Cd2SnGeBr8 (P-1) / LC-ωPBE (remark: doubtful: it includes the strain energy of another functional's geometry) / energy of mixing from CdGeBr4 and CdSnBr4 in the C2/m structure: 3.713 meV/atom